Formula & Space group & Functional & Volume per atom [A^3/atom] \\
\hline
monoclinic RuYO$_{4}$ & P2$_{1}$/c & HSE06 hybrid DFT & 11.9 \\